Simulation summary

formula, symmetry, system, theory, remark, result
rhombohedral perovskite LaAlO3, -, "vacancy on the La sublattice neighboring a vacancy on the O sublattice (V_La–V_O), ground-state structure at each charge state q", HSE06 hybrid DFT, "rough, as the host's stress is far from linear; not checked against measurements", "change in defect formation energy at -1.5% volumetric strain under hydrostatic deformation, charge state -1, Fermi level at the VBM -25 meV; change in defect formation energy at +1.5% volumetric strain under hydrostatic deformation, charge state -1, Fermi level at the VBM 12 meV; E_form(ε_biax = +2%) − E_form(ε_biax = 0), (001) plane, q = -1, E_F = E_V -17 meV; strain-induced shift in formation energy for the lowest-energy defect orientation, uniaxial stress along [100], -1% strain, q = -1, E_F = E_VBM -91 meV"
(211) tetragonal Al3Ti surface, I4/mmm, "outer planes as cut: Al/Ti/Al/Al at depths of 0.0/0.4/0.8/1.3 Å, axes: 3.8 × 3.8 × 8.6 Å", rev-vdW-DF2, not checked against measurements, surface energy (at mid-range chemical potentials) 2.06 J m-2; surface energy (Al-poor limit) 2.03 J m-2; surface energy (Al-rich limit) 2.09 J m-2
β-Si3N4(0001) with 6.0 surface NH2 and 6.0 surface NH species per square nanometre, -, "reaction N-SiCl3* + H → N-SiCl2* + HCl (ligand's removal by a hydrogen atom; following N-H* + SiCl4 → N-SiCl3* + HCl; the grafted Si is bonded to one NH of the surface), periodic surface cell, 1.50 nm²", transition-state theory on r2SCAN+rVV10, not checked against measurements; a lower path may exist, "log₁₀ of the rate of crossing the barrier from the gas, per free site, in s⁻¹, at p = 1 Torr and T = 100 °C -1.6; log₁₀ of the rate of crossing the barrier from the gas, per free site, in s⁻¹, at p = 1 Torr and T = 200 °C -0.1; log₁₀ of the rate of crossing the barrier from the gas, per free site, in s⁻¹, at p = 1 Torr and T = 300 °C 0.9; log₁₀ of the rate of crossing the barrier from the gas, per free site, in s⁻¹, at p = 1 Torr and T = 400 °C 1.6"
gaseous Si(OH)(OEt), -, name: ethoxo(hydroxo)silicon, r2SCAN-D4//ωB97X-D3(BJ), not checked against measurements, VIE 8.99 eV; adiabatic ionisation potential (AIP) 8.35 eV
F atom elimination from AlHF2 upon gas-phase electron capture to leave the AlHF⁻ anion, -, -, PBE0-D3(BJ)//ωB97X-D3(BJ), not checked against measurements, thermodynamic threshold energy at 0 K 5.27 eV
cubic BAs, F-43m, RTA solution of the Boltzmann transport equation at 300 K, HSE06 (partly with r2SCAN force constants) + Boltzmann transport (3- and 4-phonon and isotope scattering), -, frequency below which phonons carry 10% of the heat 3.1 THz; frequency below which phonons carry 50% of the heat 5.7 THz; frequency below which phonons carry 90% of the heat 7.4 THz
surface-bound CH2NH on silicon-terminated TaSi2(10-12), -, -, rev-vdW-DF2, this method missed its lab check on binding energies; the surface itself rearranges, "adsorption Gibbs free energy ΔG_ads(T, p) at T = 200 °C and p = 10 Pa, harmonic approximation -0.67 eV; adsorption Gibbs free energy ΔG_ads(T, p) at T = 300 °C and p = 10 Pa, harmonic approximation -0.39 eV; adsorption Gibbs free energy ΔG_ads(T, p) at T = 400 °C and p = 10 Pa, harmonic approximation -0.12 eV"
Al at the Σ7 (111) twist grain boundary in fcc Cu, -, one solute atom per 1.16 nm², GGA-PBEsol, only its sign in r2SCAN was checked against measurements, "solute-induced change in the work of separation per solute atom in the Rice-Wang model, lowest-energy site on either fracture surface (negative = embrittling) -0.11 eV"
"4H-SiC(0001), with one H on each top Si atom", -, "etch step (*C)3SiH + H2O(g) → (*C)2SiH(OH) + *CH (H2O breaking the Si-C back bond), 0.98 nm² cell", HSE06-D3(BJ)//r2SCAN+rVV10, not checked against measurements; on the hexagonally stacked one of this polytype's two terraces, adsorption energy E_ads before reaction (negative = exothermic) -0.11 eV; reaction energy from separated reactants to product 0.96 eV
α-cristobalite SiO2(101) with 4.9 single silanols per nm², -, "reaction O-H* + ZrCp(NMe2)3 → O-Zr(C5H5)(NMe2)2* + HNMe2 (first ligand exchange), 1.63 nm² cell", ωB97M-V//r2SCAN+rVV10, r2SCAN+rVV10 missed its lab check on barriers; a barrierless path may exist; a higher saddle may lie on the way; the saddle covers only a later part of the step, "ΔE‡ (from the start of the path) 0.16 eV; TS energy vs. separated reactants -1.20 eV; barrier for the back reaction of the adsorbed products 0.39 eV; max(E_j − E_i) over all states i and later states j of the reaction path, including the desorbed state 0.16 eV"
Si, -, "Fe at an interstitial site neighboring H at an interstitial site (Fe_i–H_i), net spin moment: 2 μB for charge +1, 3 μB for charge 0, metastable defect configuration for charge +1", r2SCAN meta-GGA, "the spin is unsure; such barriers missed their lab check, and real ones can be far lower", Marcus activation energy for electron capture by the defect in charge state +1 1.57 eV; classical hole capture barrier at charge 0 from the configuration coordinate diagram 0.00 eV; Marcus activation energy for hole capture by the defect in charge state 0 0.00 eV
beta-Ga2O3, C2/m, "interstitial N, charge -1, on the O site with 3 Ga at 1.84 to 1.94 Å, atom: Ga with 5 O at 1.95 to 2.10 Å and 1 N at 1.99 Å, 2.0 Å from the defect", r2SCAN meta-GGA, -, ground-state Bader charge of Ga 1.93 e; change in Ga Bader charge relative to the perfect crystal -0.07 e